Calculations on corundum-type Mg4Ta2O9 (space group P-3c1) ((11-20) in-plane biaxial strain of -2.4%) with MACE-MPA-0 (machine-learned potential) yield an energy relative to the unstrained cell of 12.00 meV/atom and a mean in-plane stress, positive in tension of -7.388 GPa.
With PET-MAD-S 1.6 (machine-learned potential), we obtain for an atomically thin sheet of GeBi2Te4 (uniaxial ΔL/L_0 = -0.8% along the in-plane direction orthogonal to a shortest lattice vector) an energy relative to the unstrained cell of 0.326 meV/atom and a uniaxial stress, positive in tension of -0.548 N/m.